DFT results

## freestanding (001)-oriented HfO2 thin film 3 cation layers thick, cut from the ferroelectric orthorhombic Pca2_1 phase, bare slab, polar direction along c
one-shot HSE06 on r2SCAN+rVV10 orbitals and geometries results
remark: not checked against measurements; it may have no barrier to the lower form; only metastable; the k-mesh can miss a band edge
electron affinity χ of the positively poled surface, referenced to the bulk conduction band minimum: 0.84 eV
χ (bulk CBM, P⁻ surface): 3.46 eV

## freestanding (100)-oriented tetragonal ZrO2 (P42/nmc) thin film with a thickness of 8 cation layers, NH3 adsorbed on both surfaces at 1 per 37 Å² each, indexed to lattice parameters 3.6, 3.6 and 5.2 Å
one-shot HSE06 on r2SCAN+rVV10 orbitals and geometries results
remark: not checked against measurements; it may have no barrier to the lower form; sensitive to the arrangement of H; only metastable; the k-mesh can miss a band edge
E_vac − E_CBM(bulk) at the surface with the higher vacuum level: 2.27 eV
bulk-referenced electron affinity (lower-vacuum-level side): 1.32 eV

## free-standing slab model of the anatase (I41/amd) TiO2 (001) surface containing 6 cation layers, 2×2 supercell, 6 H2O adsorbed on each surface per 57 Å² cell
one-shot HSE06 on r2SCAN+rVV10 orbitals and geometries results
remark: not checked against measurements; some molecules are loosely bound and turn easily; sensitive to the arrangement of H; one-shot gaps come out too wide in this compound; the k-mesh can miss a band edge
electron affinity χ on the side with the higher vacuum level: 2.91 eV
electron affinity χ at the face with the lower vacuum level: 2.85 eV
calculated E_gap (counting any surface states): 3.99 eV

## unsupported 4-cation-layer Hf0.5Zr0.5O2 (001) slab cleaved from the monoclinic P21/c phase, Hf/Zr alternating plane by plane, after adsorption of 2 H2O per side per 27 Å² cell
HSE06 on r2SCAN+rVV10 geometries results
remark: not checked against measurements; sensitive to the arrangement of H; the k-mesh can miss a band edge
E_vac − E_CBM(bulk) at the surface with the higher vacuum level: 1.72 eV
bulk-referenced electron affinity (lower-vacuum-level side): 1.54 eV